First-principles data

bare, unpassivated (0001) surface of the α polymorph of Al2O3, Cl atom (in Cl4Mo; bonded to Mo, and to Al of the surface; Cl-Mo 2.63 Å, Cl-surface Al 2.23 Å) of the adsorbed product of the step MoCl5 → MoCl4* + Cl*, 0.73 nm⁻² coverage
functional: r2SCAN+rVV10
remark: the product may have lower forms
height above the topmost non-hydrogen atom of the adsorbate-free surface: 2.4 Å